Computed values

LaCuCl4 [I4_1/amd]
functional: r2SCAN+rVV10
energy offset between the first and second valence bands: 0.00 eV

Ge3(PO4)F3 [P1]
functional: DFT-r2SCAN
energy offset between the first and second valence bands: 0.34 eV

TlPbBiS3 [P2_1/m]
functional: r2SCAN+rVV10
energy offset between the first and second valence bands: 0.08 eV

SrZn(SeO3)2 [P2_1/c]
functional: DFT-r2SCAN
energy offset between the first and second valence bands: 0.00 eV